Computed values

Formula & Case & Functional & Remark & Isotropic hyperfine interaction with the oxygen-17 nucleus [MHz] & Axial component of the ¹⁷O hyperfine tensor, (A∥ − A$_{iso}$)/2 [MHz] \\
\hline
monoclinic HfO$_{2}$ & point defect Pb$_{\mathrm{Hf}}$, charge +1, spin 1/2, about C1 symmetry, nucleus: O with 2 Hf at 2.14 to 2.17 Å and 1 Pb at 2.35 Å, with the most spin & r²SCAN on HSE06 geometries & in a test radical the isotropic part was over 25% off the all-electron value & -70.2 & -90.8 \\